DFT results

We ran GGA-PBEsol on a 2D sheet of ordered Bi<sub>2</sub>Se<sub>0.5</sub>Te<sub>2.5</sub> (+1.2% in-plane uniaxial strain perpendicular to the shortest lattice vector) and found that its energy relative to the unstrained structure is 0.742 meV per atom and its in-plane uniaxial stress (+ tensile, − compressive) is 0.637 N/m.
When Ga<sub>3</sub>Al<sub>3</sub>As<sub>5</sub>Sb (space group P3m1) (-1% (0001) biaxial strain) is calculated with r²SCAN, the energy relative to the unstrained structure is 2.462 meV per atom and the ⟨σ<sub>∥</sub>⟩ (tension positive) is -1.684 GPa.
We ran MACE-MPA-0 (machine-learned potential) on Cu<sub>2</sub>H<sub>2</sub>OS (space group Pm) (+0.8% (001) biaxial strain) and found that its energy relative to the unstrained structure is 0.258 meV per atom and its ⟨σ<sub>∥</sub>⟩ (tension positive) is 0.420 GPa.
We ran MACE-MPA-0 (machine-learned potential) on LaY2ScO6 (space group R3) (-2% uniaxial strain along [11-20]) and found that its energy relative to the unstrained structure is 3.030 meV per atom and its uniaxial stress (tension positive) is -3.255 GPa.
We ran MEAM (force field) on dhcp Pd (space group P63/mmc) (+1% biaxial strain in the (0001) plane) and found that its energy relative to the unstrained structure is 2.587 meV per atom and its ⟨σ<sub>∥</sub>⟩ (tension positive) is 2.720 GPa.
We ran DFT-LDA on carbon (space group Fmmm) (uniaxial strain ε = +2% along [100]) and found that its energy relative to the unstrained structure is 9.863 meV per atom and its uniaxial stress (tension positive) is 20.88 GPa.
When ReO3-type tungstia (+1.6% biaxial strain in (111), no Poisson relaxation) is calculated with GGA-PBEsol, the energy relative to the unstrained structure is 10.42 meV per atom and the ⟨σ<sub>∥</sub>⟩ (tension positive) is 8.135 GPa.
We ran GGA-PBEsol on ordered Sc<sub>0.25</sub>In<sub>0.25</sub>Al<sub>0.5</sub>N (space group P3m1) (-3% biaxial strain in (10-10), no Poisson relaxation) and found that its energy relative to the unstrained structure is 28.23 meV per atom and its ⟨σ<sub>∥</sub>⟩ (tension positive) is -12.65 GPa.
When Cd<sub>4</sub>Hg<sub>2</sub>STe<sub>5</sub> (space group P3m1) (uniaxial strain ε = -1% along [0001]) is calculated with MACE-MPA-0 (machine-learned potential), the energy relative to the unstrained structure is 0.524 meV per atom and the uniaxial stress (tension positive) is -0.473 GPa.
When dialuminum trisulfide (space group Cc) (-4.5% biaxial strain in (001), no Poisson relaxation) is calculated with MACE-MPA-0+D3(BJ) (machine-learned potential), the energy relative to the unstrained structure is 37.38 meV per atom and the ⟨σ<sub>∥</sub>⟩ (tension positive) is -7.102 GPa.
When Ni<sub>2</sub>InSb (space group Pmn2<sub>1</sub>) (shear strain of +5.4% between the [001] and [010] directions) is calculated with SevenNet-0 (machine-learned potential), the energy relative to the unstrained structure is 3.337 meV per atom and the shear stress σ<sub>s</sub> is 1.206 GPa.
When Ni<sub>6</sub>SbTe<sub>2</sub> (space group I4mm) (+2% biaxial strain in (110), no Poisson relaxation) is calculated with DFT-LDA (remark: doubtful), the energy relative to the unstrained structure is 10.17 meV per atom.
We ran vdW-DF-cx on WS2 (space group P63/mmc) (+3.6% biaxial strain in the (0001) plane) and found that its energy relative to the unstrained structure is 39.95 meV per atom and its ⟨σ<sub>∥</sub>⟩ (tension positive) is 9.480 GPa.
We ran MACE-MPA-0 (machine-learned potential) on AlSc<sub>2</sub>Ga<sub>3</sub>N<sub>6</sub> (space group P3m1) (uniaxial strain ε = +1% along [0001]) and found that its energy relative to the unstrained structure is 1.268 meV per atom and its uniaxial stress (tension positive) is 4.032 GPa.
We ran SevenNet-l3i5 (machine-learned potential) on ordered Cd<sub>0.375</sub>Zn<sub>0.625</sub>S (space group P3m1) (uniaxial strain ε = +1% along [1-100]) and found that its energy relative to the unstrained structure is 0.409 meV per atom and its uniaxial stress (tension positive) is 0.587 GPa.
When VRuO<sub>4</sub> (space group Cmmm) (uniaxial strain ε = -1.2% along [001]) is calculated with CHGNet 0.3.0 (machine-learned potential) (remark: doubtful: it relaxed to a cell whose proportions differ from the given one's by over 8%), the energy relative to the unstrained structure is 0.732 meV per atom and the uniaxial stress (tension positive) is -1.606 GPa.